Simulation summary

At the harmonic transition-state theory on optB88-vdW//rev-vdW-DF2 level, the reaction CH3N(C)CHCHN(CH2)CH2* → CH2N(CH2)CHCH* + CH3NC* on Ni-terminated δ-Ni2Si(100) (axes b < a < c) (remark: the same calculation in rev-vdW-DF2 missed its lab check on barriers) shows a lg(k$_{fwd}$/s⁻¹) at 200 °C of 1.1, a lg(k$_{fwd}$/s⁻¹) at 300 °C of 3.2, a lg(k$_{fwd}$/s⁻¹) at 400 °C of 4.7 and a common logarithm of the rate constant of the back reaction in s⁻¹ per site, at 300 °C and unit coverages of -1.3.
According to harmonic transition-state theory on r2SCAN+rVV10//rev-vdW-DF2, the reaction CH2NC(CH3)NCH* → CHNC(CH3)NCH* + H* on Al/Co-terminated CoAl(110) (remark: the same calculation in rev-vdW-DF2 missed its lab check on barriers; the slab's lower magnetic state isn't used) has a lg(k$_{fwd}$/s⁻¹) at 200 °C of 12.2, a lg(k$_{fwd}$/s⁻¹) at 300 °C of 12.4, a lg(k$_{fwd}$/s⁻¹) at 400 °C of 12.5 and a common logarithm of the rate constant of the back reaction in s⁻¹ per site, at 300 °C and unit coverages of 7.1.
At the harmonic transition-state theory on RPBE//rev-vdW-DF2 level, the elementary step BH$_{2}$N(C(CH$_{3}$)(NCH(CH$_{3}$)$_{2}$))(CH(CH$_{3}$)$_{2}$)* → BH$_{2}$* + iPr-AMD* over Cu(111) (iPr-amd: N,N'-diisopropylacetamidinate) (remark: the reactant is unbound in this method, so this means little) shows a lg(k$_{fwd}$/s⁻¹) at 200 °C of -0.5, a lg(k$_{fwd}$/s⁻¹) at 300 °C of 1.9 and a lg(k$_{fwd}$/s⁻¹) at 400 °C of 3.6.
At the harmonic transition-state theory on RPBE//rev-vdW-DF2 level, the reaction SiHF* → SiH* + F* on Mo(111) shows a lg(k$_{fwd}$/s⁻¹) at 200 °C of 11.4, a lg(k$_{fwd}$/s⁻¹) at 300 °C of 11.6, a lg(k$_{fwd}$/s⁻¹) at 400 °C of 11.8 and a common logarithm of the rate constant of the back reaction in s⁻¹ per site, at 300 °C and unit coverages of 6.7.
At the harmonic transition-state theory on r2SCAN+rVV10//rev-vdW-DF2 level, the reaction SiC* → C* + Si* on Si-terminated NiSi2(111) (remark: the same calculation in rev-vdW-DF2 missed its lab check on barriers; the surface itself rearranges) shows a lg(k$_{fwd}$/s⁻¹) at 200 °C of 1.1, a lg(k$_{fwd}$/s⁻¹) at 300 °C of 3.1, a lg(k$_{fwd}$/s⁻¹) at 400 °C of 4.6 and a common logarithm of the rate constant of the back reaction in s⁻¹ per site, at 300 °C and unit coverages of 8.1.
According to harmonic transition-state theory on rev-vdW-DF2, surface decomposition of MoOCl$_{3}$* to MoCl$_{3}$* + O* on the Si termination of Mo$_{3}$Si(110) (remark: this method missed its lab check on barriers; the barrier may be too low, as DFT didn't follow the whole path) has a lg(k$_{fwd}$/s⁻¹) at 200 °C of 5.8, a lg(k$_{fwd}$/s⁻¹) at 300 °C of 7.2, a lg(k$_{fwd}$/s⁻¹) at 400 °C of 8.1, a common logarithm of the rate constant of the back reaction in s⁻¹ per site, at 300 °C and unit coverages of 5.3 and a common logarithm of the reaction probability per molecule striking the surface from the gas at 300 °C of 0.0.
At the harmonic transition-state theory on rev-vdW-DF2 level, surface decomposition of CH$_{3}$C* to CH$_{2}$C* + H* on the Si termination of NbSi$_{2}$(10$\bar{1}$2) (remark: this method missed its lab check on barriers; the barrier may be too low, as DFT didn't follow the whole path) shows a lg(k$_{fwd}$/s⁻¹) at 200 °C of 5.6, a lg(k$_{fwd}$/s⁻¹) at 300 °C of 6.8, a lg(k$_{fwd}$/s⁻¹) at 400 °C of 7.7 and a common logarithm of the rate constant of the back reaction in s⁻¹ per site, at 300 °C and unit coverages of 6.4.
At the harmonic transition-state theory on r2SCAN+rVV10//rev-vdW-DF2 level, the reaction HCOOH* → COOH* + H* on Rh(111) precovered with 6.0 Cl per nm² (1.01 nm² cell) (remark: the same calculation in rev-vdW-DF2 missed its lab check on clean surfaces' barriers; the slab's lower magnetic state isn't used) shows a lg(k$_{fwd}$/s⁻¹) at 200 °C of 7.6, a lg(k$_{fwd}$/s⁻¹) at 300 °C of 8.4, a lg(k$_{fwd}$/s⁻¹) at 400 °C of 8.9 and a common logarithm of the rate constant of the back reaction in s⁻¹ per site, at 300 °C and unit coverages of 5.1.
According to harmonic transition-state theory on r2SCAN+rVV10//rev-vdW-DF2, the reaction Ru(acac)2* + H* → Ru(acac)* + Hacac* on Al-terminated RuAl(100) (Hacac: acetylacetone (enol), acac: acetylacetonate) (remark: the same calculation in rev-vdW-DF2 missed its lab check on barriers; only an estimate, as no saddle converged) has a log10(k$_{f}$/s⁻¹) at 200 °C, per site at unit coverages of -11.2, a log10(k$_{f}$/s⁻¹) at 300 °C, per site at unit coverages of -7.0, a log10(k$_{f}$/s⁻¹) at 400 °C, per site at unit coverages of -4.1 and a common logarithm of the rate constant of the back reaction in s⁻¹ per site, at 300 °C and unit coverages of -0.5.
At the harmonic transition-state theory on optB88-vdW//rev-vdW-DF2 level, the reaction CH2C* → CH2* + C* on Ru(10-11) (remark: the same calculation in rev-vdW-DF2 missed its lab check on barriers) shows a lg(k$_{fwd}$/s⁻¹) at 200 °C of 1.5, a lg(k$_{fwd}$/s⁻¹) at 300 °C of 3.6, a lg(k$_{fwd}$/s⁻¹) at 400 °C of 5.1 and a common logarithm of the rate constant of the back reaction in s⁻¹ per site, at 300 °C and unit coverages of 0.2.
According to harmonic transition-state theory on optB88-vdW//rev-vdW-DF2, N(CH$_{3}$)$_{2}$* dissociation to CH$_{3}$NCH$_{2}$* + H* at the (111) surface of iridium (remark: the same calculation in rev-vdW-DF2 missed its lab check on barriers) has a lg(k$_{fwd}$/s⁻¹) at 200 °C of 8.7, a lg(k$_{fwd}$/s⁻¹) at 300 °C of 9.5, a lg(k$_{fwd}$/s⁻¹) at 400 °C of 10.0 and a common logarithm of the rate constant of the back reaction in s⁻¹ per site, at 300 °C and unit coverages of 4.7.
At the harmonic transition-state theory on optB88-vdW//rev-vdW-DF2 level, the reaction C2H4* → 2 CH2* on N-terminated ε-TaN(10-11) (remark: the same calculation in rev-vdW-DF2 missed its lab check on barriers) shows a lg(k$_{fwd}$/s⁻¹) at 200 °C of -2.6, a lg(k$_{fwd}$/s⁻¹) at 300 °C of 0.1, a lg(k$_{fwd}$/s⁻¹) at 400 °C of 2.1, a common logarithm of the rate constant of the back reaction in s⁻¹ per site, at 300 °C and unit coverages of -3.5 and a common logarithm of the reaction probability per molecule striking the surface from the gas at 300 °C of 0.0.